Simulation summary

hydroxylated α-quartz SiO2(0001) with 9.7 geminal silanols per nm², etch step (*O)2SiF2 + HF(g) → (*O)SiF3 + *OH (HF breaking the Si-O back bond, with a neighbouring group of the surface as the proton's relay), 1.44 nm² surface cell; HSE06-D3(BJ)//r2SCAN+rVV10 (remark: not checked against measurements); energy of adsorption before the reaction step (negative if bound): -0.51 eV; reaction energy ΔEr from the isolated reactants to the product: 0.12 eV; reaction energy from the separated reactants to the product, at the best site found: -0.27 eV
melt-quenched amorphous InGaZnO4 (quench rate 270 K/ps), O atom (bonded to 3 In at 2.06 to 2.13 Å), defect-free, melt-quenched sample 2; LAK on r2SCAN geometries (remark: such values missed their lab check; a learned potential made the glass); C_Q(¹⁷O): 3.20 MHz